{"formula": "CsO2Pu", "sg": "R-3m", "xc": "r²SCAN", "density of states at the Fermi level with spin-orbit coupling [per eV per atom]": 0.14}
{"formula": "Sn3Y5", "sg": "P63/mcm", "xc": "r²SCAN", "density of states at the Fermi level [per eV per atom]": 0.51}
{"formula": "Co4Ir3", "sg": "Immm", "xc": "r²SCAN", "3d-projected electron count per Co site in the occupied bands": 7.7, "EF-referenced center of mass of the occupied Co 3d partial DOS [eV]": -2.92, "5d-projected electron count per Ir site in the occupied bands": 8.0, "EF-referenced center of mass of the occupied Ir 5d partial DOS [eV]": -3.58}
{"formula": "CuC3N7H4", "sg": "P-1", "xc": "r2SCAN+rVV10 shifted to the HSE06 gap", "long-wavelength limit of the optical refractive index n∞": 1.95, "optical dielectric constant": 3.81, "refractive index n (λ = 589 nm)": 2.12, "long-wavelength birefringence": 0.470, "birefringence (λ = 589 nm)": 0.635, "absorption threshold for vertical transitions at α = 1 μm⁻¹ [eV]": 2.62}
{"formula": "AlMg16Sr2", "sg": "R3m", "xc": "r²SCAN", "density of states at the Fermi level [per eV per atom]": 0.44}
{"formula": "BiPtZr6", "sg": "Pm-3", "xc": "r²SCAN", "4d-projected electron count per Zr site in the occupied bands": 3.2, "EF-referenced center of mass of the occupied Zr 4d partial DOS [eV]": -1.46, "5d-projected electron count per Pt site in the occupied bands": 8.8, "EF-referenced center of mass of the occupied Pt 5d partial DOS [eV]": -3.46, "6s-projected electron count per Bi site in the occupied bands": 1.5, "EF-referenced center of mass of the occupied Bi 6s partial DOS [eV]": -11.97}
{"formula": "Ba2Pt2Sn", "sg": "Immm", "xc": "r²SCAN", "electric field gradient Vzz at Ba [×10²¹ V/m²]": -12.5, "asymmetry parameter of the electric field gradient at Ba": 0.51, "Ba NQCC (absolute value) [MHz]": 71.4, "highest zero-field quadrupole resonance frequency of the Ba nuclei [MHz]": 37.2, "electric field gradient Vzz at Sn [×10²¹ V/m²]": -7.03, "asymmetry parameter of the electric field gradient at Sn": 0.02}
{"formula": "Cs2U(PO4)2", "sg": "P-3m1", "xc": "r2SCAN+U", "shortest P–O distance [Å]": 1.51, "shortest U–O distance [Å]": 2.25, "shortest Cs–O distance [Å]": 2.95}
{"formula": "C4H9CuNO3", "sg": "P21/c", "xc": "r2SCAN+rVV10", "shear modulus of elasticity [GPa]": 8.2, "Young's modulus E [GPa]": 21.6, "Poisson coefficient": 0.32, "density [g/cm3]": 2.07, "incompressibility K [GPa]": 18.0, "A^U": 1.6}
{"formula": "BaGe2PdRh", "sg": "I-4m2", "xc": "r²SCAN", "K0 [GPa]": 60}
{"formula": "Fe4IrZr", "sg": "F-43m", "xc": "r²SCAN", "unscreened Drude plasma energy [eV]": 3.28, "lowest plasmon energy [eV]": 10.03, "plasmonic quality factor −ε1/ε2 at 633 nm": 0.15, "opaque-surface solar absorptance α_sol [%]": 40, "T_vis of a 10 nm film [%]": 19, "average interband ε₂ between 800 and 2500 nm": 45}
{"formula": "CrFeLaP2", "sg": "I-4m2", "xc": "r²SCAN", "bare plasma frequency ωpl [eV]": 2.70, "root mean square (RMS) electron velocity on the Fermi surface [×10⁵ m/s]": 4.17, "figure of merit ρ0λ [×10⁻¹⁶ Ω m²]": 31.3, "ωp,min [eV]": 2.13, "maximum plasma energy ħω_p [eV]": 2.94, "best-axis ρλ [×10⁻¹⁶ Ω m²]": 27.1}
{"formula": "Hf2Mn2Ga", "sg": "P4/mbm", "xc": "r²SCAN", "shortest Mn–Mn bond length [Å]": 2.52, "shortest Hf–Mn distance [Å]": 2.67, "shortest Mn–Ga distance [Å]": 2.68}
{"formula": "MnMo3", "sg": "Pm-3n", "xc": "r²SCAN", "density of states at the Fermi level [per eV per atom]": 0.91}
{"formula": "BaO4", "sg": "P21/c", "xc": "r²SCAN", "saturation magnetic polarisation Js [T]": 0.27}
{"formula": "BBaBiF10", "sg": "Pnma", "xc": "r²SCAN", "electron effective mass along c [m_e]": 2.3, "electron m* (∥ a) [m_e]": 2.5, "electron mass parallel to the b-axis [m_e]": 2.8}
{"formula": "C4H12B10O4", "sg": "P-1", "xc": "r2SCAN+rVV10", "conduction-band density-of-states effective mass [m_e]": 3.1, "effective density of states in the conduction band at 300 K [per cm³]": 1.4e+20, "energy difference between the first and second conduction bands [eV]": 0.99, "effective mass (holes) [m_e]": 4.0, "hole density-of-states effective mass [m_e]": 9.3, "effective DOS Nv (T = 300 K) [per cm³]": 7.2e+20}
{"formula": "Cu4MnZn", "sg": "C2/m", "xc": "r²SCAN", "ΔHf [eV atom⁻¹]": -0.05}
{"formula": "In2Sr3Zn4", "sg": "C2/m", "xc": "r²SCAN", "spectral extent of optical hyperbolicity [eV]": 0.00, "average interband ε₂ between 800 and 2500 nm": 34}
{"formula": "CaHfO8V2", "sg": "I-4m2", "xc": "r²SCAN", "shear modulus of elasticity [GPa]": 58.9, "Young's modulus E [GPa]": 157, "Poisson coefficient": 0.33, "density [g/cm3]": 4.98, "incompressibility K [GPa]": 150, "A^U": 2.0}
{"formula": "Ba2F6OOs", "sg": "Cc", "xc": "r2SCAN shifted to the HSE06 gap", "long-wavelength limit of the optical refractive index n∞": 2.17, "optical dielectric constant": 4.71, "long-wavelength birefringence": 1.349, "birefringence (λ = 589 nm)": 2.790, "absorption threshold for vertical transitions at α = 1 μm⁻¹ [eV]": 2.45, "calculated offset of the absorption onset above the band gap [eV]": 0.01}
{"formula": "IPoSc", "sg": "Pmmn", "xc": "r2SCAN+SOC", "r²SCAN energy gap with spin-orbit interaction [eV]": 0.15}
{"formula": "CaHfZn2", "sg": "P4/mmm", "xc": "r²SCAN", "calculated band gap [eV]": 0.00}
{"formula": "Al5TiZr6", "sg": "Immm", "xc": "r²SCAN", "mean atoms-in-molecules (AIM) basin volume for Zr [Å^3]": 18.3, "mean atoms-in-molecules (AIM) basin volume for Ti [Å^3]": 15.1, "mean atoms-in-molecules (AIM) basin volume for Al [Å^3]": 21.6}
{"formula": "LaZn4Si3", "sg": "P4/mmm", "xc": "r²SCAN", "reflectance at 450 nm [%]": 57, "reflectance at 550 nm [%]": 56, "reflectance at 633 nm [%]": 59, "reflectance at 650 nm [%]": 60}
{"formula": "SrNbF6", "sg": "R-3m", "xc": "r²SCAN", "ΔHf [eV atom⁻¹]": -3.62}
{"formula": "Ca2Cu3In5", "sg": "Cmc21", "xc": "r²SCAN", "volume per atom [Å^3/atom]": 21.2}
{"formula": "Au2SbSc", "sg": "P4/mmm", "xc": "r²SCAN", "mean atoms-in-molecules (AIM) basin volume for Sc [Å^3]": 11.2, "mean atoms-in-molecules (AIM) basin volume for Au [Å^3]": 22.1, "mean atoms-in-molecules (AIM) basin volume for Sb [Å^3]": 24.2}
{"formula": "Co2GaMg", "sg": "P4/mmm", "xc": "r²SCAN", "volume-specific absorption cross-section σ_abs/V of a small sphere in H₂O (400–700 nm) [μm²/μm³]": 17, "volume-specific absorption cross-section σ_abs/V of a small sphere in H₂O (700–1350 nm) [μm²/μm³]": 4.9}
{"formula": "CaNiPdGa2", "sg": "I-4m2", "xc": "r²SCAN", "Ca 3d partial density of states at the Fermi level per eV per Ca atom": 0.35, "Ni 3d partial density of states at the Fermi level per eV per Ni atom": 0.68, "Pd 4d partial density of states at the Fermi level per eV per Pd atom": 0.29, "Ga 4s partial density of states at the Fermi level per eV per Ga atom": 0.043, "Ga 4p partial density of states at the Fermi level per eV per Ga atom": 0.48}
{"formula": "Ca2O6TbU", "sg": "R3", "xc": "r2SCAN+U shifted to the HSE06 gap", "RI at 589 nm (polarization ⊥ c)": 1.97, "refractive index for 589 nm light polarised parallel to the c-axis": 1.95}
{"formula": "CO5Sr3", "sg": "I4/mcm", "xc": "r²SCAN", "calculated volume deformation potential of the minimum direct band gap [eV]": 0.19, "incompressibility K [GPa]": 106}